formula & symmetry & case & experimental value & functional & remark & result \\
\hline
ZnGeP2O8 & C2/m & - & - & r2SCAN+rVV10 & - & density ρ 4.33 g/cm³; energy relative to competing phases 17 meV/atom; atomization energy per atom 5.14 eV atom⁻¹ \\
Cd3K2GeAs4 & P-3m1 & - & - & Meep, on r2SCAN & - & contrast for dense lines and spaces on the mask 93.1 %; mask's best-focus shift between two pitches 12.0 nm \\
Ge3Te4 & R-3m & - & - & Eliashberg theory (on r2SCAN's linear response, with PBEsol's spin-orbit correction) & - & intrinsic coherence length ξ_0 (r²SCAN, SOC-corrected where applicable) 59 nm; λ_ep⟨(ħω)²⟩ in r²SCAN, including any correction for spin–orbit coupling 99 meV²; ω_log (r2SCAN, with any SOC correction) 7.6 meV \\
perovskite VMnO3 & - & - & - & r2SCAN+U, with HSE06's ε∞ & - & static dielectric constant κ 70 \\
Zn4TeS3 & R3m & - & - & r2SCAN+rVV10 & - & lattice thermal conductivity along the most conductive direction at 300 K (BTE, r2SCAN) 12.79 W/m·K \\
MoFeSr3O7 & I4mm & - & - & Meep, on r2SCAN+U with the gap of HSE06 & - & 248 nm extinction ratio as a wire-grid polarizer 18.1 dB; WGP transmittance at 248 nm 49 % \\
Mn2HgCuO6 & C2/m & - & - & r2SCAN+U & - & thermal-conductivity-weighted median phonon mean free path Λ_50 at 300 K (Boltzmann transport, r2SCAN with Hubbard U) 57.7 nm; four-phonon scattering fraction for heat-carrying modes at 300 K from the Boltzmann transport equation with r2SCAN+U 10.6 % \\
Sc2CdS4 thiospinel & - & - & band gap = 2.3 eV (spinel) & QSGW & - & theoretical energy gap 2.9 eV \\
Na2Mo2O7 (sodium dimolybdate) & Cmce & - & - & r²SCAN & - & mean sound velocity (Debye average) 2.91 km/s; max. P-wave velocity V_P over all directions 6.77 km/s; slowest speed of sound in any crystal direction 2.11 km/s; acoustic impedance Z (polycrystal) 17.9 MRayl; Cahill–Watson–Pohl κ_L,min at T = 300 K 0.87 W/m·K \\
Y2SbSe & Pmmn & - & - & r²SCAN & - & average volume per atom 27 Å³/atom \\
PaCsO3 & Pm-3m & - & - & r²SCAN & - & theoretical energy gap 3.2 eV \\
Ti3Se2S4 & C2/m & - & - & r2SCAN+D4 & - & average volume per atom 21 Å³/atom \\
Ga2Na2GeS6 & Fdd2 & - & band gap = 3.29 eV (orthorhombic) & TASK & - & theoretical energy gap 3.9 eV \\
Nb3Te & Pm-3n & - & - & derived from Eliashberg theory (on r2SCAN's linear response, with PBEsol's spin-orbit correction) & - & B_c(0 K) 39 mT \\
Pd5Mn & P-62m & - & - & r²SCAN & - & average volume per atom 15 Å³/atom \\
Hg2MgTe3 & Imm2 & - & - & r2SCAN+rVV10 & - & density ρ 6.53 g/cm³; energy relative to competing phases 13 meV/atom; atomization energy per atom 2.24 eV atom⁻¹ \\
SnSc2Te4 & Pnma & temperature: 300, bands: hse06, carriers: holes, doping: 19 & - & perturbation theory (r2SCAN) & - & ε_∞ used in AMSET 13.4 \\
AlYCO & R-3m & - & - & r2SCAN with independent particles and HSE06's gap, where absorption reaches 1 per μm & by direct transitions alone, 0.82 eV above the indirect gap & photon energy at which the absorption coefficient reaches 1 μm⁻¹ 2.24 eV \\
ZnMg2S3 & Cmc2_1 & temperature: 300, grain: 20, mass of: Zn, mass: 112.4 & - & Boltzmann equation in r2SCAN, with Zn's mass set to 112.4 & - & direction-averaged κ_L (20 nm grains, 300 K, r²SCAN phonon BTE, one element's mass changed) 2.62 W/m·K \\
Sb2S3 (antimony trisulfide) & R-3m & - & Sb2S3 (orthorhombic, Pnma): density = 4.64 g/cm³ & rev-vdW-DF2 & - & density ρ 4.62 g/cm³ \\
LiBaCu4V3O13 & P21/m & - & - & r2SCAN+U & - & enthalpy of formation -2.0 eV atom⁻¹ \\
(111)-oriented HgRb2AsI6 surface & Fm-3m & - & - & r2SCAN+rVV10 & - & valence band maximum below the vacuum level 5.7 eV \\
(021)-oriented PtNa2Se2 surface & Cmc2_1 & - & - & r2SCAN+rVV10 & - & surface energy per unit area 0.5 J/m2 \\
Na2BaF4 & Pnma & no spin & - & r²SCAN & - & theoretical energy gap 7.2 eV \\